When the neutral V(Ca) defect in tetragonal Ca₂Mg₅As₃N₂ (I4/mmm) (24-site supercell) is calculated with HSE12s, the DOS near E_F (about ±0.4 eV) is 0.497 states/eV per atom.